Computed values

Formula, Symmetry, System, Method, Remark, Result
zinc-blende BP, F-43m, "As on B's site, neutral", HSE, "rough, as its electronic state depends on the k-points", As–P distance to the 4 nearest P neighbors 2.27 angstrom
outward diffusion of F at the Si-terminated CoSi2(111) surface, -, "2.0 F atoms/nm², from its most stable site 2.58 to 5.16 Å deep to that up to 2.58 Å deep", RPBE + harmonic transition-state theory on rescaled rev-vdW-DF2 geometries and vibrations, not checked against measurements; the thin clean slab is slightly more stable with its upper planes slid, common logarithm of the first-order rate constant (s⁻¹) at 200 °C 8.5; common logarithm of the first-order rate constant (s⁻¹) at 300 °C 9.2; common logarithm of the first-order rate constant (s⁻¹) at 400 °C 9.7
free-standing (110) slab of polar orthorhombic (Pca21) Hf₀.₅Zr₀.₅O₂ with 4 cation layers, -, "polar axis c, Hf and Zr in alternate planes, bare", r²SCAN+rVV10, not checked against measurements, average nearest-neighbour bond length in cation plane 1 counted inwards from the surface (mean of upper and lower faces) 2.068 angstrom; average nearest-neighbour bond length in cation plane 2 counted inwards from the surface (mean of upper and lower faces) 2.127 angstrom
interstitial hydrogen in amorphous indium gallium zinc oxide (In:Ga:Zn = 5:1:6), -, "charge -1, with H bonded to Zn at 1.64 Å, Zn at 1.71 Å, and 2.65 Å from the nearest O", r²SCAN, a learned potential made the glass; this method's wavenumbers just missed their lab check, highest harmonic vibrational frequency of H 1634 cm⁻¹; Bader atomic charge of H -0.43 e
bare Co(0001), -, "reaction Hf(NMe2)4 → C8H23HfN4* + H* (by C-H scission; Hf(NMe2)4 = tetrakis(dimethylamido)hafnium) at a full inhibitor layer of (dimethylamino)trimethylsilane (bound by SiMe3(NMe2) → SiC5H14N* + ½ H2; 2.0 per nm²), less one molecule per cell,, 1.47 nm² cell, gas at 10 Pa", transition-state theory on rev-vdW-DF2//r²SCAN+rVV10, not checked against measurements; an unconfirmed saddle; with estimated vibrations, "Arrhenius E_a of the reaction from the adsorbed state at 250 °C 0.60 eV; log10(k/s⁻¹) from the adsorbed state at 250 °C 4.1; lg(k_rev/s⁻¹), T = 250 °C 0.7; log10 of the reactive sticking probability at 250 °C -6.3"
ion-pair production in the gas phase (e + Fe(CO)₃(PH₃) → CO⁺ + Fe(CO)₂(PH₃)⁻ + e), -, -, B2GP-PLYP-D3(BJ)//ωB97X-D3(BJ), not checked against measurements; the double hybrid and the other functionals disagree; a ground state's spin is unsure; spin-contaminated; an electronic state is unsure, 0 K thermochemical limit for the reaction 15.54 eV
interstitial oxygen in amorphous indium gallium zinc oxide (In:Ga:Zn = 2:1:3), -, "at a site where it rests at charge 0 as a peroxide ion, with O bonded to Zn at 2.14 Å, In at 2.27 Å, In at 2.34 Å, and O bonded to Zn at 2.06 Å, Zn at 2.07 Å, Ga at 2.23 Å", DD-PBE0, "a learned potential made the glass; not checked against measurements, and a related check on crystals missed; a single hole may be bound too weakly; one site in one model; includes a lasting rearrangement of the glass", double acceptor level (-/2-) below E_c 1.02 eV; double acceptor level (-/2-) above E_v 1.99 eV
low-density amorphous InGaZnO₄ (5.53 g/cm³), -, "Zn atom (bonded to 4 O at 1.94 to 2.07 Å), defect-free, quenched sample 5", HSE06 on r²SCAN geometries, such values missed their lab check; a learned potential made the glass, C_Q(⁶⁷Zn) 19.8 MHz
gaseous HfF3Cl⁺, -, "doublet, cation of: chlorotrifluorohafnium", ωB97X-D3(BJ), -, zero-point vibrational energy 0.182 eV; lowest harmonic frequency 53 cm⁻¹; maximum harmonic wavenumber ν̃_max 726 cm⁻¹
W, Im3̄m, "free-standing [100] NW (diameter 1.27 nm), 25 atoms per repeat, 300 K, current along the wire", PBEsol on rescaled r²SCAN geometries, not checked against measurements, ballistic conductance at E − E_F = -0.2 eV 19.0 G₀; ballistic conductance at E − E_F = -0.1 eV 21.6 G₀; ballistic conductance at E − E_F = +0.1 eV 17.1 G₀; ballistic conductance at E − E_F = +0.2 eV 18.1 G₀
"tetragonal P42/nmc phase of ZrO₂ with Y (6.25% of cation sites) and Sc (6.25% of cation sites), charge-balanced by vacancies on 3.12% of the O sublattice", -, "stress-free, one quasi-random Zr28Y2Sc2O62 cell", r²SCAN+rVV10, -, ECN(O) 3.6; average bond length l_av of O 2.168 angstrom
wurtzite AlN with Be on 25% of the cation sites and Ti on 25% of the cation sites, -, "stress-free, one quasi-random Al24Be12Ti12N48 cell", r²SCAN+rVV10, -, ECN(N) 3.9; average bond length l_av of N 1.870 angstrom
monoclinic HfO₂, -, "(F_O + V_O) complex, in the lowest form on its migration path", GGA-PBEsol, a rival form or path lies close; not checked against measurements, "lowest eigenvalue of the elastic dipole tensor in charge state +1, with the Fermi level at the VBM (positive for lattice expansion) -5.3 eV; elastic dipole P_mid (intermediate eigenvalue, positive for outward expansion of the crystal), charge +1, E_F = VBM -2.1 eV; largest principal value of the elastic dipole tensor in charge state +1 with the Fermi level at the VBM (positive for lattice expansion) 1.1 eV"
CNH₂(ads) → NH₂(ads) + C(ads) on Si-terminated NiSi₂(111), -, -, harmonic transition-state theory on r²SCAN+rVV10//rev-vdW-DF2, the same calculation in rev-vdW-DF2 missed its lab check on barriers, "log10 of the rate constant of the forward reaction in s⁻¹ at 200 °C 3.5; log10 of the rate constant of the forward reaction in s⁻¹ at 300 °C 5.1; log10 of the rate constant of the forward reaction in s⁻¹ at 400 °C 6.3; log10 of the site-normalized backward rate constant in s⁻¹ at unit coverages, 300 °C 3.6"
the intermediate in the aqueous cleavage of the Si-O bond of Si(OH)3-OH by HF, -, "no further explicit waters, etchant at 1 mol/L, associative path; at this point: adduct", B3LYP-D4/C-PCM, -, Si–O distance to the leaving group 2.011 angstrom; silicon–fluorine distance in the new bond 1.681 angstrom; angle between the newly formed bond and the leaving-group bond 178 degrees
Ni₅Al₃, Cmmm, "V_Ni, the 4e Ni site, with the a axis shorter than b", r²SCAN + dilute-defect thermodynamics, not checked against measurements, low-temperature effective formation energy at exact stoichiometry 1.23 eV
Ce-doped Pbcn Hf₀.₅Zr₀.₅O₂ (6.25 cat.% Ce), -, "stress-free, one quasi-random Hf15Zr15Ce2O64 cell", r²SCAN+rVV10, -, ECN(Ce) 5.8; average bond length l_av of Ce 2.235 angstrom; ECN(Hf) 5.8; average bond length l_av of Hf 2.084 angstrom; ECN(Zr) 5.8; average bond length l_av of Zr 2.095 angstrom
pristine m-WO₃(001), -, "ordered monolayer of the phosphonic acid C6H7O3P (R-PO(OH)2 → RPO3H* + H*, R = phenyl, H* on a surface anion), 1.84 molecules per nm², 1 per cell", optB88-vdW on rev-vdW-DF2 geometries, "this kind of calculation missed its lab check; such changes were mostly too negative; protons moved, so the layer isn't quite the equation's product", "ΔΦ (vacuum level shift, no band bending) -1.25 eV"
a-SiOCN containing 11 at.% H (Si₄₀O₄₀N₁₈C₁₀H₁₄ cell), -, "one CH4 molecule, at one cell's lowest site, centred 2.76 Å from the nearest atom of the undisturbed glass, closest contact H to H 2.38 Å", PBE0-D3(BJ) on r²SCAN+rVV10 geometries, not checked against measurements; the glass is a bond-switching model, "ΔE_sol (free gas → dissolved state, negative if exothermic) -0.34 eV"
bare Ru(0001), -, "reaction WF6 → WF5* + F* (dissociative adsorption), 1.01 nm² cell", r²SCAN+rVV10, the saddle covers only a later part of the step, "R(W-F) in the transition-state geometry, bond broken 2.36 angstrom; lower bound on the magnitude of the imaginary frequency at the transition state 27 cm⁻¹"
diamond cubic Si, Fd-3m, "Au on Si's site next to interstitial O, charge 0, Cs symmetry, local vibrational mode: the highest of 2, an asymmetric Si-O-Si stretch", HSE06 at r²SCAN's lattice, -, "harmonic vibrational frequency (64-site supercell, single k-point) 1086 cm⁻¹"
"Ge-doped m-Hf₀.₅Zr₀.₅O₂ (P21/c), 6.25 cat% Ge", -, "clamped to the polar phase's (111) plane at +2% biaxial strain, in its own lowest orientation, one quasi-random Hf15Zr15Ge2O64 cell", r²SCAN, not checked against measurements, total energy relative to the ferroelectric orthorhombic (Pca2_1) film 0.2 meV per formula unit
CH₃CHCH₂ on Al-terminated γ-TiAl(110), -, -, r²SCAN+rVV10//rev-vdW-DF2, the same calculation in rev-vdW-DF2 missed its lab check on binding energies; the slab's lower magnetic state isn't used, harmonic free energy of adsorption at 10 Pa and 200 °C 0.70 eV; harmonic free energy of adsorption at 10 Pa and 300 °C 0.93 eV; harmonic free energy of adsorption at 10 Pa and 400 °C 1.15 eV
"initially bare InP(110), after adsorbing 6.1 HF per nm²", -, "removal of one surface atom as InF(g), 1.47 nm² cell", RPBE//r²SCAN+rVV10, not checked against measurements; an upper bound, "energy required for removal at the least strongly held site found, any ligands being taken from the surface 2.01 eV"